DFT results

Formula; System; Method; Remark; Vertical level above valence band of amorphous Al2O3 (charge +1 to 0) [eV]; Relaxation energy after the vertical transition (charge +1 to 0) [eV]; Mass-weighted displacement ΔQ between the charge states (+1/0) [amu^½ Å]
O interstitial near the amorphous Al2O3/amorphous SiO2 interface; 0.9 Å deep in the amorphous Al2O3 measured from interface #2, number of Al bonds 4 for charge +2 e and 4 for charge -2 e; DFT-HSE06; "one site in one model; a metastable level; the glass itself may hold the carrier; the defect moves or rebonds away from this site; not converged with the cell's size; this method missed its lab check; includes rebonding"; 2.14; 1.92; 4.3